[DFT (r2SCAN)] AgSrCO3F (space group P-6m2), on the lattice of KSrCO3F: average nearest-neighbour interatomic distance = 1.834 Å, average Ag-site bond length (9 nearest neighbors) = 2.962 Å
[WC] RbSnSe2F (space group P21/m): calculated E_g = 1.05 eV
[vdW-DF3-opt2] Br2Cl2Cs2Pt (space group No. 25), -1% biaxial strain parallel to (001): energy relative to the unstrained structure = 0.765 meV atom⁻¹, mean in-plane stress σ_∥ (positive = tensile) = -0.276 GPa
[DFT-PBEsol] AlN3Y2 (space group No. 71): average volume per atom = 12.5 Å3/atom
[DFT (LDA)] L21 AlNbRu2, ε_[001] = -0.8%, uniaxial: density of states N(E) averaged over approximately E_F ± 0.2 eV = 0.090 states/eV per atom, energy relative to the unstrained structure = 0.956 meV atom⁻¹, uniaxial stress (tension positive) = -2.778 GPa
[hybrid DFT (HSE06)] FeV2 (space group No. 164): density of states N(E) averaged over approximately E_F ± 0.2 eV = 0.253 states/eV per atom, G_H = 131.2 GPa, polycrystalline Young's modulus (Hill) = 334.8 GPa, elastic stiffness c11 = 413.2 GPa, elastic stiffness c12 = 153.4 GPa, elastic stiffness c13 = 178.5 GPa
[hybrid DFT (HSE06)] GePt3Si (space group No. 63): average volume per atom = 15.5 Å3/atom
[DFT (r2SCAN)] BrPZn2 (space group No. 122): unit-cell parameter a = 5.708 Å, cell length c = 11.51 Å, density = 4.281 g/cm^3, average nearest-neighbour interatomic distance = 2.387 Å, shortest bond length from P to its first coordination sphere = 2.274 Å, distance from P to its farthest first-shell neighbor = 2.274 Å